With r2SCAN, we obtain for cubic RbMoO$_{3}$ in Pm-3m a volume per atom of 12.5 Å^3/atom.
With r2SCAN, we obtain for the (20-21) facet of hexagonal Co$_{3}$Be$_{4}$B$_{2}$ in P-62m (nonmagnetic calculation) a WF of 4.93 eV.
With PBEsol, we obtain for rhombohedral Ti$_{5}$Ag$_{2}$C$_{3}$ in R-3m an enthalpy of formation of -0.61 eV atom⁻¹.
Calculations on trigonal GeAt$_{2}$ in P-3m1 with r2SCAN+rVV10 yield a volume per atom of 37.8 Å^3/atom.
With Meep, on r2SCAN, we obtain for Y3Zn2Al2Si4As in R3m a 365 nm extinction ratio as a wire-grid polarizer of 38.7 dB and a WGP transmittance at 365 nm of 63 %.
Calculations on SnO2 in Pbcn with TASK yield a theoretical energy difference ΔE$_{g}$ between the smallest direct and fundamental band gaps in TASK of 0.00 eV.
With r2SCAN+rVV10, we obtain for rhombohedral LiZr$_{2}$Rh$_{2}$CuSn$_{2}$ in R3m a net magnetization of 0.00 Bohr magnetons per atom.
With r2SCAN+rVV10, we obtain for trigonal CdI in P-3m1 a K$_{0}$ of 16 GPa.
With r2SCAN, we obtain for hexagonal MgV$_{2}$N$_{3}$ in P6$_{3}$/mmc a K$_{0}$ of 271 GPa.
Calculations on triclinic YAc$_{3}$Be$_{4}$O$_{10}$ in P1 with r2SCAN yield a shear modulus of 77 GPa and an E-modulus of 197 GPa.
With r2SCAN+D4, we obtain for rhombohedral Ga$_{2}$Ge$_{2}$TeSe in R3m a K$_{0}$ of 34 GPa.
With r2SCAN+rVV10, we obtain for monoclinic AgAuSiSe$_{3}$ in Cc an enthalpy of formation of -0.23 eV atom⁻¹.